Computed values

formula  space group  case  functional  remark  result
Mn3Co  Pm-3m  on the lattice of Mn3Ir  HSE06  -  magnetization M 3.63 μ_B/atom
stannite Cu2HgSnSe4  -  -  PBEsol  without LO-TO splitting  highest-frequency Γ mode without LO–TO splitting 224 cm^-1
AlNi3Pt4  I4/mmm, #139  -  PET-OMat-S (machine-learned potential)  -  Hill-averaged shear modulus G_H 79.98 GPa; E_VRH 212.5 GPa; highest Γ-point phonon frequency of the simulation cell 284.2 cm^-1; Poisson's ratio (Hill) 0.329; speed of sound (longitudinal, polycrystalline) 4.558 km s⁻¹; polycrystalline transverse sound velocity 2.303 km s⁻¹
YTlGeCl6  P312, #149  -  LDA  -  heat of formation -1.69 eV/atom